Computed values

1. LiCaUF8 [I-4], (101) surface, ending in F over F and F, from the bulk band edges: r²SCAN+U electron affinity 6.7 eV